Calculations on Cs2ThI4Br2 (I4/mmm) with PET-OMat-S (machine-learned potential) (remark: doubtful: the cell and its end members may not have kept one structure) yield an energy of mixing from Cs2ThI6 and Cs2ThBr6 in the Fm-3m structure of -0.298 meV/atom.